DFT results

DFT (r2SCAN) gives Ca5ZnO6 in Amm2, no. 38 a computed direct gap E_g,dir of 2.893 eV.